crystal; space group; case; theory; remark; result
Al₇GaN₈; Cm; calcium dopant on a gallium site (CaGa), an ordered alloy; r²SCAN with HSE06 band edges; "a further charge may be stable; this method missed its lab check"; "q_max (stable charge states) 0.00 e; minimum stable charge state -1 e"
transition state of the gas-phase protolysis InCp + HBr → InBr + CpH; -; singlet path; ωB97X-D3(BJ); -; "bond-forming H···C distance 1.57 Å; forming-bond H-C Mayer BO 0.29"
α-cristobalite SiO2(101) with 4.9 single silanols per nm²; -; "band of the torsion of OH bonded to Hf (the higher in wavenumber of 2 such; one mode per cell) at the reacting site before the step O-HfCl(OH)2* + H2O → O-Hf(OH)3* + HCl (earlier: HfCl4 binds at O-H and loses Cl as HCl, then H2O replaces the grafted group's Cl with OH, releasing HCl (twice)), 1.6 nm² cell"; rev-vdW-DF2; "such values missed their lab check in r2SCAN+rVV10; less sure, as it couples to atoms that were held"; harmonic frequency 428 cm^-1
amorphous phase of InGaZnO₄ (3 K/ps quench); -; O atom (bonded to 3 In and 1 Ga at 1.96 to 2.26 Å), defect-free, quenched sample 6; LAK on r²SCAN geometries; "such values missed their lab check; a learned potential made the glass"; ¹⁷O C_Q 3.43 MHz
gas-phase silylation W((CH3)3CN)2(N(CH3)2)2 + SiH4 → W((CH3)3CN)2(N(CH3)2)(SiH3) + HN(CH3)2; -; -; ωB97M-V//ωB97X-D3(BJ); -; "Eckart κ(T) for the highest transition state at T = 100 °C 1.2; Eckart κ(T) for the highest transition state at T = 200 °C 1.1; Eckart κ(T) for the highest transition state at T = 300 °C 1.1; Eckart κ(T) for the highest transition state at T = 400 °C 1.1"
Co diffusion along the coincidence interface between Cu (111) and the N-terminated (0001) face of WC-type TaN; -; matched at 4:3 surface cells, rotated by 30°, TaN strained by -0.6% and -0.6%; DFT (PBEsol); "the same calculation in r2SCAN missed its lab check; an idealized interface"; "[1̄01] diffusion activation energy, migration plus any defect formation 1.59 eV; [12̄1] diffusion activation energy, migration plus any defect formation 1.59 eV; activation energy in the easiest direction minus the bulk value -0.77 eV; difference between grain-boundary and bulk activation energies plus segregation energy (lowest-barrier direction) -1.25 eV"
initially clean TiN(100) in which N is replaced by 3 F, 1.4 per square nanometre; -; recoil ejection of TiF2 from the surface, kick along the outward normal to the group TiF2 as a whole with ligands that it shared with its neighbours, which has 4 Ti-N and 4 F-Ti bonds to the surface and whose Ti lies 1.79 Å below the highest atom, 0.71 nm² cell at 0 K; r²SCAN molecular dynamics; not checked against measurements; "estimated residual outward kinetic energy of TiF₂ after escape, for a recoil energy of 9.158 eV 0.50 eV; estimated residual outward kinetic energy of TiF₂ after escape, for a recoil energy of 13.08 eV 4.16 eV"
amorphous phase of In-Ga-Zn-O with 1:3:6 cation stoichiometry; -; "O atom (bonded to 4 Zn; 3.69 Å from the defect) at an O vacancy (charge +2; the missing O was bonded to 1 Ga and 2 Zn; nearest metals Zn at 1.8 Å, Ga at 2.4 Å, Zn at 2.5 Å, Zn at 2.7 Å and Ga at 2.8 Å)"; r2SCAN meta-GGA; "such values missed their lab check; a learned potential made the glass; includes a lasting rearrangement of the glass"; "¹⁷O C_Q 2.19 MHz; EFG tensor asymmetry 0.53"
the Si vacancy on Mo/Si-terminated C11b MoSi2(110); -; ideal cut; r2SCAN meta-GGA; "not checked against measurements; this ideal face wouldn't be stable in equilibrium; may not be converged with the cell's size"; effective formation energy, measured from the perfectly stoichiometric bulk crystal at 300 °C 1.13 eV
inward diffusion of N at the Mo(111) surface; -; the most weakly bound atom of an adsorbed layer of 5.8 N atoms/nm² (3 per cell), with the others left on the surface, from its most stable site on the surface to that up to 2.15 Å deep; rev-vdW-DF2 + harmonic transition-state theory; not checked against measurements; "decadic logarithm of the 200 °C rate coefficient in s⁻¹ -14.5; decadic logarithm of the 300 °C rate coefficient in s⁻¹ -9.7; decadic logarithm of the 400 °C rate coefficient in s⁻¹ -6.4"
Rh(CH₂CHCH₂)(CO)(a) → Rh(CO)(a) + CH₂CHCH₂(a) on the rhodium (100) surface; -; -; rev-vdW-DF2; -; "stretched Rh-C bond length in the TS geometry (bond breaking) 3.08 Å; modulus of the imaginary harmonic frequency of the transition structure on a rigid slab 108 cm^-1; net Bader charge of the adsorbate at the transition state -0.40 e; ZPE correction to the forward barrier -0.03 eV"
H_i in the interfacial region of HfO₂ on Ge(001); -; 3.9 Å into the Ge from interface 1, the upper (001) face of Ge against HfO2, bonded to 1 Ge at charge +1, bonded to 1 Ge at charge -1, Fermi level at the VBM of Ge, against H2 molecules; HISS; "one site in one model; not checked against measurements"; E_f (q = 0) 1.48 eV